crystal & symmetry & method & bulk modulus [GPa] \\
\hline
orthorhombic BaSrIn₂N₂ & Imma, No. 74 & DFT (PBEsol) & 58 \\
hexagonal Sr₂NiCuSb₂ & P6̄m2, No. 187 & HSE06 hybrid DFT & 55 \\
tetragonal CaMgGe & P4/nmm, No. 129 & DFT (PBEsol) & 48 \\
tetragonal Ta₂NbC₃ & P4/nmm, No. 129 & DFT (PBEsol) & 335 \\
trigonal BaCo₂O₆ & P3̄1m, No. 162 & DFT (PBEsol) & 107 \\
tetragonal LuGeS & P4/nmm, No. 129 & PET-MAD-S 1.6 (machine-learned potential) & 89 \\
orthorhombic IrRh₂Zn & Cmmm, No. 65 & DFT (PBEsol) & 269 \\
rhombohedral ordered In₀.₈Al₀.₂P & R3m, No. 160 & DFT (PBEsol) & 70 \\
monoclinic CuSn₂GaO₄ & C2/m, No. 12 & HSE12s & 67 \\
MgAgSb & F-43m & r2SCAN meta-GGA & 66 \\
hexagonal Mg₄Nb₂O₉ & P6₃/m, No. 176 & SevenNet-l3i5+D3(BJ) (machine-learned potential) & 127 \\
tetragonal Nb₃Mo₂Rh & P4/mmm, No. 123 & DFT (PBEsol) & 233 \\